Computed values

F4O3V2 (C2/c) by r²SCAN+U => density ρ 3.32 g/cm3, formation energy with respect to competing phases -13 meV atom⁻¹
SrBi2O4 (C2/m) by r²SCAN+rVV10 => average volume per atom 17.8 Å³/atom
RaBa2Sb2 (P-3m1) by r2SCAN meta-GGA => average volume per atom 46.0 Å³/atom
Al3MgN5Si (P1) by r2SCAN meta-GGA => ΔHf -1.51 eV per atom
Cl6MnNaRb2 (I4/m) by r²SCAN+U => density ρ 2.88 g/cm3, formation energy with respect to competing phases 12 meV atom⁻¹
CrISe (Pmmn) by r2SCAN meta-GGA => average volume per atom 29.0 Å³/atom
BrNO3 (P21) by r²SCAN+D4 => density ρ 2.85 g/cm3, formation energy with respect to competing phases 56 meV atom⁻¹
Fe2Se3 (C2/m) by r2SCAN meta-GGA => magnetic moment 0.00 μB/atom
BFeMnO4 (Pnma) by r2SCAN meta-GGA => average volume per atom 9.4 Å³/atom
HgMn2O4 (I41/amd), transition: Néel by r²SCAN+U fit to orders => Weiss constant from a fit to ordered spin states -129 K
AlAs2Na3 (Ibam), non-spin-polarized by GGA-PBE => average volume per atom 24.8 Å³/atom
MgZr2Tl (Fm-3m) by r2SCAN meta-GGA => magnetic moment 0.00 μB/atom
CsCuCl3 (P63) by r²SCAN+rVV10 => ΔHf -1.37 eV per atom
Tb2CH2 (P-3m1) by GGA-PBE => shear modulus of elasticity 64 GPa, elastic modulus 156 GPa
Al3B2O20P5 (C2), pair: Al B by PET-MAD, in a cluster expansion on structures that the potential relaxed and DFT didn't => disordering temperature T_dis (MLIP-CE) 600 K, temperature of complete disorder from a cluster expansion fitted to a machine-learned potential 620 K, antisite fraction at 1000 K from an MLIP-based cluster expansion 60 %, E_ord (MLIP-CE) 9 meV atom⁻¹
Be13Cu2Sc3 (P6/mmm) by GGA-PBE => average volume per atom 10.9 Å³/atom